C2N2O6S2 in #15 was studied in PET-OMat-S+D3(BJ) (machine-learned potential), where its volume equals 13.3 Å3/atom.

ZrSnS2Se2 in Cm (+1.5% biaxial strain in the (010) plane) was studied in PET-MAD-S 1.6 (machine-learned potential), where its volume equals 26.0 Å3/atom.